Calculated properties

crystal	space group	case	theory	D(E) averaged from about 0.2 eV below to about 0.2 eV above E$_{F}$ [states/eV per atom]
AgZrLaN	Cmcm	-2% equibiaxial strain in (100)	r2SCAN-L	0.627